{"formula": "Mo₃NiB₃", "sg": "Cmcm", "case": "Cl replacing B (next to 2 B), 1 in 18", "xc": "DFT-HSE06", "density of states within about 0.4 eV of the Fermi level [states/eV per atom]": 0.322}